compound & space group & case & method & remark & E$_{f}$ [eV] \\
\hline
Ta$_{2}$CrRu & Fm$\bar{3}$m & V$_{Cr}^{0}$ defect, 32-atom supercell, referenced to the pure elements & LDA & - & 1.72 \\
Tl$_{2}$Au$_{4}$S$_{3}$ & Pmmn & H$_{i}^{0}$ defect, 36-atom supercell, referenced to the pure elements & HSE06 & doubtful: it includes the strain energy of another functional's geometry & 1.55 \\
Ti4TaNb3C8 & C2/m & neutral Ti vacancy (site 2 of 2), 48-atom cell, from the pure elements & PET-OMat-S (machine-learned potential) & - & 6.07 \\
Pt5ZnAs & P4/mmm & neutral Zn-on-As antisite, 28-atom cell, from the pure elements & r2SCAN & - & 0.77 \\
Mn$_{4}$ZnGaC$_{2}$ & P$\bar{6}$m2 & V$_{C}^{0}$ defect, 32-atom supercell, referenced to the pure elements & HSE06 & doubtful: it includes the strain energy of another functional's geometry & -0.53 \\
La9In3C2 & P-3m1 & neutral In-on-La antisite (14-fold site), 28-atom cell, from the pure elements & HSE06 & doubtful: it includes the strain energy of another functional's geometry & 0.94 \\
LaRuSn & C2/m & Ru$_{i}^{0}$ defect, 36-atom supercell, referenced to the pure elements & MACE-MPA-0 (machine-learned potential) & - & 1.60 \\
RbNa2Cu3P2 & R-3m & neutral Na vacancy, 32-atom cell, from the pure elements & r2SCAN+SOC & doubtful: it includes the strain energy of another functional's geometry & 1.67 \\
ordered Cd$_{0.875}$Hg$_{0.125}$S$_{0.875}$Se$_{0.125}$ & R3m & V$_{Cd}^{0}$ defect (site 7 of 7), 48-atom supercell, referenced to the pure elements & TM & doubtful: it includes the strain energy of another functional's geometry & 3.91 \\
Ba8RhPt3 & R-3m & neutral Ba vacancy (next to 2 Pt and 1 Rh), 24-atom cell, from the pure elements & r2SCAN & - & 2.59 \\
MgTiPdIn & P4mm & V$_{In}^{0}$ defect, 32-atom supercell, referenced to the pure elements & PBEsol & - & 1.64 \\
MgRu2Sn2 & P4/mbm & neutral Mg-on-Ru antisite, 30-atom cell, from the pure elements & PET-OMAD-S (machine-learned potential) & - & 0.80 \\